When a free-standing 2D crystal of ordered ZrNCl0.75I0.25 is calculated with r²SCAN, the lattice parameter a is 7.174 angstrom, the lattice parameter b is 8.238 angstrom, the mean nearest-neighbour distance is 2.333 angstrom, the separation of the outermost nuclei along the surface normal is 6.061 angstrom and the average distance from I to its 2 nearest neighbors is 2.975 angstrom.
When Na at the Ca position in Ca2AuAs (Immm) (doped with 12.5% sodium, biaxially strained by -3% in the ordered crystal's own (110) plane) is calculated with PBEsol, the lattice parameter a is 4.904 angstrom, the lattice parameter b is 5.138 angstrom, the c lattice constant is 6.936 angstrom, the average bond length at the dopant site (14 nearest neighbors) is 3.266 angstrom and the volume change per atom is -0.301 %.
We ran PBE on Ru3Cu (P-6m2) and found that its lattice parameter a is 2.700 angstrom, its c lattice constant is 8.558 angstrom, its calculated density is 11.27 g cm⁻³, its mean nearest-neighbour distance is 2.630 angstrom and its min. internuclear distance is 2.612 angstrom.
When FeCo4Ni3 (P-4m2) is calculated with PBEsol, the lattice parameter a is 3.497 angstrom and the c lattice constant is 6.847 angstrom.